First-principles data

## CaMnSnO4 (Imma)
r2SCAN+U results
principal component of the electric field gradient at the calcium site: -1.36 ×10²¹ V/m²
(V_xx − V_yy)/V_zz at the Ca site: 0.43
magnitude of e²qQ/h at the Ca site: 1.34 MHz
frequency of the uppermost Ca NQR line: 0.282 MHz
principal component of the electric field gradient at the manganese site: 5.27 ×10²¹ V/m²
(V_xx − V_yy)/V_zz at the Mn site: 0.59